Simulation summary

When a free-standing (011) film of 8 cation layers cut from antipolar orthorhombic (Pbca) HfO2 (indexed on a 10.0 × 5.2 × 5.0 Å cell, with 6 H2O taken up on each face per 72 Å² cell) is calculated with r2SCAN+rVV10 (remark: not checked against measurements; some molecules are loosely bound and turn easily; sensitive to the arrangement of H), the absolute vacuum-level difference between the two surfaces is 0.00 eV and the Δ(E_vac − E_VBM) relative to the bare film (bulk VBM, mean of the two faces) is -0.84 eV. When a freestanding ZrO2 membrane with (100) faces and 6 cation layers, derived from the cubic Fm-3m polymorph (surface loading of 2 H2O for every 26 Å² of each face) is calculated with LDA on r2SCAN+rVV10 geometries (remark: not checked against measurements; the film left that phase as it relaxed, and what it became depends on the search; sensitive to the arrangement of H), the absolute vacuum-level difference between the two surfaces is 0.04 eV. We ran LDA on r2SCAN+rVV10 geometries on a free-standing (011) film of 8 cation layers cut from antipolar orthorhombic (Pbca) Hf0.5Zr0.5O2 (indexed on a 10.0 × 5.2 × 5.1 Å cell, Hf and Zr in alternate planes, with 3 H2O taken up on each face per 73 Å² cell) (remark: not checked against measurements; sensitive to the arrangement of H) and found that its absolute vacuum-level difference between the two surfaces is 0.10 eV. We ran PBEsol on r2SCAN+rVV10 geometries on a free-standing slab model of the anatase (I41/amd) TiO2 (110) surface containing 12 cation layers (surface loading of 3 H2O for every 25 Å² of each face) (remark: not checked against measurements; some molecules are loosely bound and turn easily; sensitive to the arrangement of H) and found that its absolute vacuum-level difference between the two surfaces is 0.05 eV. We ran r2SCAN+rVV10 on an unsupported orthorhombic SnO2(110) film (α-PbO2 type, Pbcn, 4 cation layers) (orientation given for a 4.7 × 5.7 × 5.2 Å bulk cell, each surface carrying 2 adsorbed HF per 39 Å²) (remark: not checked against measurements; sensitive to the arrangement of H) and found that its absolute vacuum-level difference between the two surfaces is 0.00 eV and its Δ(E_vac − E_VBM) relative to the bare film (bulk VBM, mean of the two faces) is 1.01 eV.